First-principles data

When the Co₂Mn₃O₈ (012) surface [Pmn2₁] is calculated with r2SCAN (remark: may be polar), the surface energy is 1.27 J/m^2.